When Ca2Nb2Ni11Pd (space group I4/mmm, No. 139) is calculated with BEEF-vdW (remark: doubtful: it includes the strain energy of another functional's geometry), the formation energy is -0.12 eV/atom.